Simulation summary

We ran r²SCAN on an O atom (bonded to 1 In, 1 Ga and 1 Zn; 2.69 Å from the defect) at an O vacancy holding one H (charge +1; as H on metal; the missing O was bonded to 2 In, 1 Ga and 1 Zn; nearest metals Ga at 1.7 Å, Zn at 2.0 Å, In at 2.6 Å, In at 2.9 Å and Ga at 3.2 Å) in InGaZnO4 in a low-density amorphous state at 5.53 g/cm³ (remark: such values missed their lab check; a learned potential made the glass) and found that its quadrupole coupling C_Q of ¹⁷O is 5.60 MHz and its field-gradient asymmetry η is 0.89.